Calculated properties

SOGGA11 run on Zr2Ti2SeS7 in Cm (remark: doubtful) finished: electron band mass = 0.66 m0
vdW-DF-C09 run on IrPTe in P21/c finished: electron band mass = 0.77 m0
optB86b-vdW run on ScIn2Ga2N5 in Cm finished: electron band mass = 0.19 m0
HSE03 run on B5P2AsBiSb in P1 finished: electron band mass = 0.27 m0
HLE17 run on Na2PdZnO4 in P2/m finished: electron band mass = 1.42 m0
PBEsol run on K4Cu2SbBi in Amm2 finished: electron band mass = 0.28 m0
OFR2 run on Al2In2PAsSb2 in Amm2 finished: electron band mass = 0.11 m0
vdW-DF2 run on Y2NiZnO6 in R-3 finished: electron band mass = 2.39 m0